* Nb3Ru (P4/mmm), Ti substituting for Nb (next to 8 Nb), 1 in 24: r2SCAN DOS within ~0.4 eV of E_F 0.612 states/eV per atom
* Co3AlSi5(110) surface (C2/c), 9.7 Å thick film: PBEsol E_surf 2.3 J/m2
* LaPdHg (P31m), neutral Hg antisite on the Pd site (Hg_Pd) (next to 6 Hg and 3 La), 27-atom simulation cell: PBEsol DOS within ~0.4 eV of E_F 0.669 states/eV per atom
* BiSbAsP (P1): MACE-MPA-0 (machine-learned potential) transverse wave speed c_T in a polycrystalline solid 1.476 km s⁻¹, Debye temperature derived from elastic moduli 163.9 K
* Fr2LuAgBr6 (Fm-3m), neutral H in an interstitial position (H_i), 30-atom simulation cell: HSE06 calculated largest gap near E_F 3.587 eV, calculated energy of the lowest unoccupied state relative to the highest occupied state 3.587 eV, M_tot per cell 1 Bohr magnetons, maximum site-projected spin moment 0.814 Bohr magnetons
* PtNb2Te6 (C2/m): r2SCAN DOS within ~0.4 eV of E_F 0.271 states/eV per atom
* η-manganese(II) nitride, Mn-site vanadium (5-fold site), 16.7% V-doped: r2SCAN (remark: not the ground state; doubtful) a-axis length 2.921 Å, lattice constant c 12.16 Å, ⟨d⟩ from the doped site to its 5 NNs 2.057 Å, volume change per atom 0.172 %
* Cd8Te3Se4S (P3m1): PET-OMAD-S+D3(BJ) (machine-learned potential) Debye temperature derived from elastic moduli 162.6 K
* Ca3HfSn2N6 (C2/m): LDA (remark: doubtful: it includes the strain energy of another functional's geometry) heat of formation -1.1 eV/atom
* YNiAl2 (Cmmm): MACE-MPA-0 (machine-learned potential) incompressibility 85 GPa
* ScAgTe2 (P-3m1), Te-site Se (Se_Te), 5.56% Se-doped: HSE06 calculated largest gap near E_F 0.951 eV, calculated energy of the lowest unoccupied state relative to the highest occupied state 0.951 eV
* TiMo2Mn (F-43m): r²SCAN+rVV10 DOS within ~0.4 eV of E_F 0.691 states/eV per atom
* Mg2PtSn(0001) surface (P63/mmc), 4.2 Å thick film: LDA (remark: doubtful: it includes the strain energy of another functional's geometry) E_surf 1.1 J/m2
* HfFePtAl (F-43m): PBEsol net spin moment 0.2 μ_B/atom
* Ti4TaRu (C2/m): PBEsol Debye temperature derived from elastic moduli 368.1 K
* Pt5In3 (Pbam): PET-OMat-S (machine-learned potential) Debye temperature derived from elastic moduli 224.4 K